Simulation summary

## wurtzite GaN in P63mc, B on Ga's site next to interstitial Be, charge +2, Cs symmetry, local vibrational mode: the 2nd highest of 13, mainly a stretch of N-Be
PBEsol at r²SCAN's lattice results
harmonic vibrational wavenumber: 830 cm-1

## t-phase HfO₂ (P42/nmc) with 18.8% Ho (cation-site basis) and 4.69% compensating O vacancies (O-site basis), stress-free, one quasi-random Hf26Ho6O61 cell
PBEsol results
remark: not checked against measurements; the tetragonal cell is distorted, and is tetragonal only on average; nearer to cubic than to tetragonal
⟨ε_∞⟩: 4.99

## amorphous In-Zn oxide (In:Zn = 5:1), In atom (bonded to 5 O at 2.02 to 2.31 Å), defect-free, quenched sample 7
HSE06 on r²SCAN geometries results
remark: such values missed their lab check, which had only other elements; a learned potential made the glass
¹¹⁵In quadrupolar coupling constant C_Q: -181 MHz

## substitutional fluorine impurity (F_O) in low-density (5.53 g cm⁻³) amorphous InGaZnO₄, at an O site originally bonded to Ga at 1.85 Å, Zn at 1.87 Å, Zn at 1.97 Å
HSE06 results
remark: a learned potential made the glass; not checked against measurements; one site in one model; may include the glass's own relaxation
V_O filling energy per ½F₂ (charge +2 vacant, +1 occupied, ε_F at the CBM, negative if energy is released): -4.32 eV

## monoclinic HfO2 in P21/c, Sc on Hf's site next to a vacancy of O, charge 0, spin 1/2, on the O site with 3 Hf at a mean 2.08 Å, about C1 symmetry, nucleus: O with 3 Hf at 2.10 to 2.26 Å and 1 Sc at 2.23 Å, 4.43 Å from the atom with the most spin
r²SCAN on HSE06 geometries results
¹⁷O quadrupolar coupling constant C_Q: 1.08 MHz
spin density integrated over the atom's Voronoi cell: 0.054 electrons

## gallium zinc oxide (amorphous, 1 Ga per 5 Zn), O atom (of a hydroxyl; neighbours Zn at 2.06 Å (which has 4 O), Zn at 2.14 Å (5 O), Ga at 2.15 Å (5 O); H at 0.970 Å; 0.97 Å from the defect) at interstitial H (charge +1; as a hydroxyl; nearest metals Zn at 2.5 Å, Zn at 2.5 Å, Ga at 2.7 Å, Zn at 2.9 Å and Zn at 3.3 Å)
r²SCAN with half a core hole results
remark: such values missed their lab check; a learned potential made the glass
shift in the O K-edge absorption threshold with respect to the same atom without the defect: 1.79 eV
shift in the center of gravity of the O K-edge absorption relative to the same atom without the defect: 0.99 eV

## hexagonal lanthana in No. 164, N_O-Zr_La pair, charge +1, spin 1/2, on the O site with 6 La at a mean 2.73 Å, about C1 symmetry, nucleus: La with 6 O at 2.36 to 2.81 Å and 1 N at 2.64 Å, 2.64 Å from the atom with the most spin
DD-PBE0 on HSE06 geometries results
remark: this charge is never the stable one; the isotropic part lacks core polarization
isotropic hyperfine constant a_iso of ¹³⁹La: 138 MHz
anisotropic HF constant b of ¹³⁹La (defined by A∥ = a + 2b): 41.4 MHz

## intermediate of the gas-phase ligand exchange Mo(CH2CHCH2)Cp(CO)2 + Al(CH3)2Cl → MoCpCl(CO)2 + Al(CH2CHCH2)(CH3)2, singlet, with both the old and the new bonds
r²SCAN-D4//ωB97X-D3(BJ) results
remark: not checked against measurements
H − H(separated reactants) at 298 K: 6.7 kJ mol⁻¹